Formula & Symmetry & Functional & Result \\
\hline
CaMnF₄ & No. 36 & GGA-PBE & largest atomic moment 4.04 μB; magnetisation 0.00 T; lead of parallel spins over the best other order -45 meV per magnetic atom \\
LaSc(BO₃)₂ & No. 163 & GGA-PBE & calculated least direct gap 4.55 eV \\